First-principles data

According to DFT (PBEsol), CIn₂OTi₄ (P-3m1) (-0.5% (0001) biaxial strain) has an out-of-plane strain ε⊥ for the (0001) orientation of 0.370 %.